Simulation summary

In experiments on Fe (Im-3m), the saturation moment per atom is 2.22 μB (from saturation magnetisation). At the r²SCAN level, bcc iron (Im-3m, No. 229) shows a net magnetization of 2.7 μ_B/atom.

According to HSE, Bi₂AlRuO₆ (R3, No. 146) (1/1 superlattice) has a net magnetization of 0.1 μ_B/atom.

At the WC level, Fe₆NiPt (P4/mmm, No. 123) (1/1 superlattice) shows a net magnetization of 2.1 μ_B/atom.

According to GGA-PBEsol, CrMoNi₆ (P2₁/m, No. 11) (2/2 superlattice) (remark: not the ground state) has a net magnetization of 0.2 μ_B/atom.

At the RPBE level, Fe₂Pt₄CuNi (P4/mmm, No. 123) (1/1 superlattice) (remark: not the ground state) shows a net magnetization of 1.1 μ_B/atom.

According to rev-vdW-DF2, MoVS2Se2 (P3m1) has a net magnetization of 0.1 μ_B/atom.

According to GGA-PBEsol, TiVCo₄Sn₂ (P4/nmm, No. 129) (2/2 superlattice) has a net magnetization of 0.6 μ_B/atom.

According to AM05, Cd₂MnNiS₄ (P3m1, No. 156) (2/2 superlattice) has a net magnetization of 0.8 μ_B/atom.

According to GGA-PBE, Mn6AgZnN2 (P4/mmm) has a net magnetization of 1.1 μ_B/atom.

At the TPSS level, Co₂NiIrAl₄ (P4/mmm, No. 123) (1/1 superlattice) (remark: doubtful) shows a net magnetization of 0.1 μ_B/atom.

According to GGA-PBE, Co₂GeSi (P2₁/m, No. 11) has a net magnetization of 0.1 μ_B/atom.

According to DFT-LDA, an ultrathin sheet of CoO₂ (cobalt dioxide) (two monolayers in the same orientation, oxygen above cobalt) has a net magnetization of 0.3 μ_B/atom.

At the GGA-PBEsol level, MnFeW₂Si₄ (Pmm2, No. 25) (1/1 superlattice) shows a net magnetization of 0.2 μ_B/atom.

At the GGA-PBEsol level, TiCrN₂ (P4/mmm, No. 123) (1/1 superlattice) shows a net magnetization of 0.6 μ_B/atom.

Experiment gives Ni (Fm-3m) a saturation moment per atom of 0.62 μB (0 K). At the r²SCAN level, fcc nickel shows a net magnetization of 0.7 μ_B/atom.

According to PBE+D3(BJ), VGeSe₄ (P-3m1, No. 164) (2/2 superlattice) has a net magnetization of 0.2 μ_B/atom.